Computed values

Na2AlCoO4 (P2/m) | PBEsol | m_h* (harmonic average over directions) 3.822 m₀
SiCl₂F₃I (Cmce, no. 64), P = 1 GPa | rVV10 | m_h* (harmonic average over directions) 1.206 m₀
InScYN₃ (Imm2, no. 44), +0.75% axial strain in the [001] direction | PBEsol (remark: doubtful) | m_h* (harmonic average over directions) 0.533 m₀
Zn₂YSbO₆ (R3, no. 146) | PBEsol (remark: doubtful) | m_h* (harmonic average over directions) 4.039 m₀
Pb2Sn2SSe3 (P4mm) | BEEF-vdW | m_h* (harmonic average over directions) 0.421 m₀
TiMgO₃ (Cmcm, no. 63) | WC | m_h* (harmonic average over directions) 0.751 m₀
LiBSe₂ (I4̄2d, no. 122), -0.5% axial strain in the [001] direction | rSCAN | m_h* (harmonic average over directions) 0.387 m₀ | median photon energy hν for optical transitions 6.350 eV | energy relative to the unstrained structure 0.053 meV per atom | axial stress under uniaxial loading (tensile positive) -0.179 GPa
ZnLiNaO₂ (P3m1, no. 156) | LDA | m_h* (harmonic average over directions) 0.970 m₀
AgGaS2 (R-3m), +1.5% shear strain between [11-20] and [1-100] | HISS (remark: doubtful) | m_h* (harmonic average over directions) 0.545 m₀
RuO₄ (C2/c, no. 15), biaxially strained by +2% in the (001) plane | r2SCAN+D3(BJ) (remark: doubtful) | m_h* (harmonic average over directions) 2.620 m₀
SiH₃F₂NOS (P1̄, no. 2), P = 0.5 GPa | HSE06+D3 (remark: doubtful) | m_h* (harmonic average over directions) 3.050 m₀
ordered Mg₀.₂₅Cd₀.₇₅Se (R3m, no. 160) | mBJ | m_h* (harmonic average over directions) 0.483 m₀
Sn₂ZrS₄Se₂ (C2/m, no. 12) | rev-vdW-DF2 (remark: doubtful: the gap is so narrow that the bands may be inverted) | m_h* (harmonic average over directions) 0.570 m₀
Ag₃LiNaKP₂ (R3m, no. 160) | PBEsol | m_h* (harmonic average over directions) 0.197 m₀ | median photon energy hν for optical transitions 2.121 eV
GaMgSiN₃ (Cc, no. 9), biaxially strained by +1% in the (001) plane | PBEsol | m_h* (harmonic average over directions) 1.307 m₀ | energy relative to the unstrained structure 2.528 meV per atom | average in-plane normal stress (+ tensile, − compressive) 3.810 GPa
C₆H₁₈I₂N₂Pd (C2/m, no. 12) | rVV10 (remark: doubtful) | m_h* (harmonic average over directions) 1.830 m₀
Cd4HfGeO8 (C2/m) | r2SCAN (remark: doubtful) | m_h* (harmonic average over directions) 2.095 m₀
Cd₃Sr₂BaO₆ (C2, no. 5) | HSE06 (remark: doubtful) | m_h* (harmonic average over directions) 2.587 m₀
C₆H₄BrNO (P2₁, no. 4), P = 2 GPa | r2SCAN+D4 (remark: doubtful) | m_h* (harmonic average over directions) 4.377 m₀
C₈H₄Cr₂Se₈P₂ (Cmce, no. 64) | r2SCAN+rVV10 | m_h* (harmonic average over directions) 0.806 m₀
ZnS (Cmcm) | r2SCAN+rVV10 | m_h* (harmonic average over directions) 0.424 m₀ [experiment: ZnS (phase not stated): hole mass = 0.58 m_e]
Sb₄N₆Se (Pnnm, no. 58) | r2SCAN+D4 | m_h* (harmonic average over directions) 1.725 m₀
CaKPO₄ (P2₁/c, no. 14) | r2SCAN (remark: doubtful) | m_h* (harmonic average over directions) 6.178 m₀
WSr₃O₆ (C2/m, no. 12), +2% (010) biaxial strain, out-of-plane dimension fixed | PBEsol | m_h* (harmonic average over directions) 2.497 m₀ | energy relative to the unstrained structure 9.004 meV per atom | average in-plane normal stress (+ tensile, − compressive) 4.939 GPa
Na₂SiMoN₄ (I4̄, no. 82), constrained to the Na₂GeMoN₄ lattice | LDA | m_h* (harmonic average over directions) 1.759 m₀
ordered In₀.₄Al₀.₆P (R3m, no. 160), biaxially strained by +2% in the (0001) plane | LDA | m_h* (harmonic average over directions) 0.266 m₀
CS₂ (Pbcn, no. 60), P = 1 GPa | r2SCAN+D3(BJ) | m_h* (harmonic average over directions) 0.998 m₀
AgAlGeS4 (C2) | r2SCAN (remark: doubtful) | m_h* (harmonic average over directions) 2.245 m₀
BiInNa₂Cl₆ (R3, no. 146) | LDA (VWN) | m_h* (harmonic average over directions) 1.811 m₀
C₄H₅NO₃ (P2₁2₁2₁, no. 19), P = 4 GPa | r2SCAN+rVV10 | m_h* (harmonic average over directions) 6.480 m₀
HgCd₅S₅Se (Cm, no. 8) | LDA | m_h* (harmonic average over directions) 0.198 m₀
LuCr2AlO6 (R3) | TASK (remark: doubtful) | m_h* (harmonic average over directions) 4.818 m₀